formula  method  remark  barrier along the proposed path, relative to the gas-phase reactant [eV]
dissociation of adsorbed Si2H6 into 2 adsorbed SiH3 on the Si-terminated TaSi2(10-12) surface  RPBE//rev-vdW-DF2  it probably has a faster way to split; no saddle, as the path falls straight to the products  -0.21